When monoclinic AuAgS2 in C2/m (+1% uniaxial strain along [100]) is calculated with DFT-LDA (remark: without LO-TO splitting), the highest optical phonon frequency at Γ is 320 cm^-1.
When monoclinic HgSnSrO2Cl2 in Cm is calculated with DFT (PBEsol), the me* is 0.80 mₑ.
We ran DFT (PBEsol) on BaAg2Sn in R-3m and found that its resistivity ρ at 300 K is 37.4 μΩ-cm.
We ran DFT (PBEsol) on KNa2AsO4 in I-42m and found that its K0 is 44 GPa.
We ran hybrid DFT (HSE06) on trigonal Sc2YLi3S3Te3 in P31m (+1.6% biaxial strain in the (10-10) plane, other dimensions held) and found that its computed direct band gap is 2.445 eV, its strain energy Es is 3.907 meV/atom and its average of the two in-plane principal stresses (tension taken as positive) is 1.536 GPa.
When orthorhombic Ti4N3 in Cmmm is calculated with DFT (r2SCAN), the mean density of states in a window of roughly ±0.2 eV centred on EF is 0.500 states/eV per atom.
When InMg in P4/mmm is calculated with DFT (r2SCAN) (remark: doubtful), the mean carrier speed at the Fermi energy is 13.50 10⁵ m/s.
When hexagonal GaHf2P in P6_3/mmc is calculated with DFT (PBEsol), the C33 is 194.0 GPa, the C44 is 108.6 GPa, the ν (Hill average) is 0.278, the speed of sound (longitudinal, polycrystalline) is 4.583 km/s, the transverse elastic wave velocity in the polycrystal is 2.541 km/s and the Debye temperature from elastic constants is 318.3 K.
We ran MACE-MPA-0 (machine-learned potential) on Zr6C2B in P-31m and found that its lowest zone-center optical phonon frequency (negative if imaginary) is 112.6 cm^-1.
When rhombohedral Ta2NbC2 in R-3m (on the lattice of NbV2C2) is calculated with DFT (PBEsol) (remark: without LO-TO splitting), the highest optical phonon frequency at Γ is 782 cm^-1.
We ran DFT (r2SCAN) on orthorhombic Ti2PbO5 in Pmmn (at 6 GPa) and found that its lattice parameter along the a axis is 3.862 Å, its length of lattice vector b is 11.90 Å, its cell length c is 4.041 Å, its mass per unit volume is 6.848 g/cc, its avg. NN distance rNN is 1.920 Å and its minimum distance from Ti to its nearest neighbors is 1.728 Å.
We ran DFT (r2SCAN) on trigonal HgCd3Mg2Te6 in P3m1 and found that its computed direct band gap is 0.892 eV.
When La2ZnHgHf2As6 in Pm is calculated with PET-OMat-S (machine-learned potential), the K0 is 65 GPa.
When triclinic CdZnMgS3 in P1 is calculated with MACE-MPA-0 (machine-learned potential) (remark: without LO-TO splitting), the highest optical phonon frequency at Γ is 324 cm^-1.
We ran DFT (r2SCAN) on tetragonal PtRh2Mo3 in P4/mmm and found that its atomic volume is 14.7 Å3/atom.
We ran hybrid DFT (HSE06) on rhombohedral RhAgS2 in R3m and found that its mass per unit volume is 6.303 g/cc, its avg. NN distance rNN is 2.381 Å, its lattice parameter along the a axis is 3.540 Å, its cell length c is 20.02 Å and its shortest interatomic distance involving Rh is 2.351 Å.
We ran GAM on orthorhombic Al2GaAgIr2Ti3 in Amm2 and found that its mean density of states in a window of roughly ±0.2 eV centred on EF is 0.543 states/eV per atom.
When rhombohedral MoBr6 in R-3 (at 8 GPa) is calculated with sX-LDA, the atomic volume is 22.3 Å3/atom.
We ran HISS on tetragonal V4MoNb in I-4m2 and found that its mean density of states in a window of roughly ±0.4 eV centred on EF is 0.347 states/eV per atom, its highest Γ-point phonon frequency of the simulation cell is 411.5 cm^-1 and its enthalpy of mixing ΔH_mix from the Fd-3m end members NbV2 and MoV2 is -56.25 meV/atom.
When cubic In2MoNaF6 in Fm-3m is calculated with hybrid DFT (HSE06), the atomic volume is 16.4 Å3/atom.
We ran r2SCAN+D3(BJ) on trigonal Pt2TaS3Se3 in P3m1 (-2.4% uniaxial strain along [1-100]) and found that its atomic volume is 20.5 Å3/atom.
When monoclinic Cu5W in C2/m is calculated with HSE12s, the mean density of states in a window of roughly ±0.2 eV centred on EF is 0.439 states/eV per atom.
We ran DFT (r2SCAN) on hexagonal CuLiS in P6_3/mmc and found that its atomic volume is 14.8 Å3/atom.
When monoclinic SnHgLi2TeSe3 in Cm is calculated with DFT (PBEsol), the atomic volume is 27.0 Å3/atom.
When hexagonal Cu2La2I in P-6m2 (on the lattice of La2Ni2I) is calculated with DFT (r2SCAN), the avg. NN distance rNN is 2.863 Å and the ⟨dNN⟩ (Cu site, 3-fold coordination) is 2.381 Å.
When monoclinic ZnAg2SiSe2S2 in Pc is calculated with DFT (PBEsol) (remark: doubtful), the total (electronic + ionic) dielectric constant is 10.1.
We ran r2SCAN+D3(BJ)+SOC on cubic Ag5Sr in F-43m (at 1.5 GPa) and found that its mean density of states in a window of roughly ±0.2 eV centred on EF is 0.486 states/eV per atom.
When hexagonal Lu4C2SSe in P-6m2 is calculated with PET-OMAD-S (machine-learned potential), the formation energy is -1.17 eV atom⁻¹.
We ran DFT (PBEsol) on orthorhombic PtSi in Pnma and found that its K0 is 197 GPa.
We ran optPBE-vdW on monoclinic Sn3Ge2Si7 in Cm and found that its mean density of states in a window of roughly ±0.4 eV centred on EF is 0.095 states/eV per atom.
When monoclinic Pt10TaHf in C2/m (-3% biaxial strain in the (001) plane) is calculated with hybrid DFT (HSE06) (remark: doubtful), the strain energy Es is 25.42 meV/atom.
When rhombohedral Zn2Cd2MgO5 in R3m (+1% biaxial strain in the (10-10) plane) is calculated with DFT (r2SCAN), the atomic volume is 13.6 Å3/atom.